Calculated properties

Formula	Theory	Shortest Al-C distance to the leaving ligand in the reactant [Å]	Maximum Al-C distance to the leaving ligand in the reactant [Å]	Cumulative Wiberg-Mayer bond order of the leaving ligand to the remaining fragment	Relaxed force constant of the dissociating bond [N/m]	net Bader charge on the leaving group in the reactant [e]	non-ZPE-corrected dissociation energy to fragments in their unrelaxed geometries [kJ/mol]
the gas-phase reaction Al(iPrCp)3 → Al(iPrCp)2 + iPrCp	PBE0-D3(BJ)	2.025	3.446	0.83	160	-0.75	341